We ran hybrid DFT (HSE06) on RbB₂F₇ (space group No. 5) and found that its theoretical direct band gap is 10.56 eV. When La₂NCl₃ (space group No. 72) is calculated with DFT (r2SCAN), the average volume per atom is 24.7 Å3/atom. We ran r²SCAN+rVV10, from the Fermi surface on Y₂CaSbPo₂ (space group No. 164) and found that its average Drude plasma frequency is 3.01 eV. We ran DFT (r2SCAN) on Y2In4O9 (space group P-3c1) and found that its magnetic moment per atom is 0.00 μB per atom. We ran r²SCAN+rVV10 on YRbI₃ (space group No. 182) and found that its density ρ is 3.90 g/cm^3, its energy above the convex hull of competing phases is 87 meV atom⁻¹, its cohesive energy of the solid is 3.40 eV atom⁻¹ and its N(EF) is 0.35 per eV per atom. We ran rev-vdW-DF2 on Bi2InPSe3 (space group R3m) and found that its magnetic moment per atom is 0.00 μB per atom. We ran an independent-particle absorption spectrum (r²SCAN+rVV10, shifted to HSE06's gap) on AuKS₂ (space group No. 127) and found that its double refraction for 589 nm light is 0.925, its refractive index at a wavelength of 589 nm is 2.87 and its theoretical optical absorption edge minus bandgap is 0.61 eV. As measured, PbAg2GeS4 (Ama2) has a band gap of 1.68 eV (orthorhombic). We ran hybrid DFT (HSE06) on PbAg₂GeS₄ (space group No. 40) and found that its theoretical direct band gap is 2.58 eV, its density ρ is 5.53 g/cm^3 and its energy above the convex hull of competing phases is -3 meV atom⁻¹. We ran DFT (r2SCAN) on KBaScH6 (space group F-43m) and found that its electronic dielectric permittivity εel (r2SCAN meta-GGA) is 3.49. We ran r²SCAN, averaged at 300 K on HfLi₂N₂ (space group No. 164) and found that its average effective mass of holes is 0.592 m_e. We ran r²SCAN with independent particles and HSE06's gap, at 589 nm on TcMg₂LiN₄ (space group No. 36) and found that its birefringence at 589 nm (if below the direct band gap) is 0.036 and its real part of the refractive index at 589 nm (provided the direct gap exceeds the photon energy) is 2.57. We ran hybrid DFT (HSE06) on AuICl₄ (space group No. 12) and found that its theoretical band gap is 1.51 eV. When AuAgBa₃O₅ (space group No. 15) is calculated with hybrid DFT (HSE06), the theoretical direct band gap is 2.59 eV and the theoretical band gap in the presence of spin-orbit coupling is 2.36 eV. When NbLiO3 (R3c) is measured, the band gap is 4.19 eV (ultraviolet reflectivity). When ferroelectric NbLiO₃ is calculated with hybrid DFT (HSE06), the theoretical band gap is 5.03 eV. We ran DFT (r2SCAN) on Al₂Ba₃As₄ (space group No. 62) (remark: without LO-TO splitting) and found that its highest-frequency Γ mode without LO–TO splitting is 369 1/cm. When Be₂BaSiP (space group No. 107) is calculated with DFT (PBEsol), the average volume per atom is 17.9 Å3/atom. We ran r²SCAN+rVV10 on SiOI₂ (space group No. 5) and found that its density ρ is 3.72 g/cm^3, its energy above the convex hull of competing phases is 61 meV atom⁻¹ and its cohesive energy of the solid is 3.98 eV atom⁻¹. We ran r²SCAN+rVV10 on 1T-Ta2CS2 (space group P-3m1) and found that its magnetic moment per atom is 0.00 μB per atom. We ran r²SCAN+rVV10, averaged at 300 K on Sr2ZnN2 (space group I4/mmm) and found that its average effective mass of holes is 1.09 m_e. We ran phonons alone in r²SCAN, at 300 K on LiZn2Al (space group P-3m1) and found that its electron mean free path λ at 300 K (r2SCAN) is 12.9 nm. When KBaVO4 (space group Pnma) is calculated with DFT (r2SCAN), the optical dielectric constant is 3.19, the lowest optic-mode frequency ω_opt,min is -7 1/cm and the highest zone-centre phonon wavenumber with the longitudinal-optical (LO) correction is 910 1/cm. We ran DFT (r2SCAN) on CsBrF (space group No. 139) and found that its formation energy is -1.97 eV atom⁻¹. When Ba3Zr2S7 (space group I4/mmm) is calculated with r²SCAN+rVV10, the energy separation to the next band at the valence band maximum is 0.22 eV, the smallest vertical gap to the next band up among states near the conduction band edge is 0.06 eV, the minimum splitting between the top two valence bands near the VBM is 0.01 eV, the energy separation between the CBM and the opposite-spin conduction band edge is 0.00 eV, the magnitude of the exchange splitting of the valence band edge is 0.00 eV and the larger of the average electron and hole effective masses is 1.14 m_e. We ran DFT (r2SCAN) on Be₃OsV₂ (space group No. 194) and found that its formation energy is -0.23 eV atom⁻¹.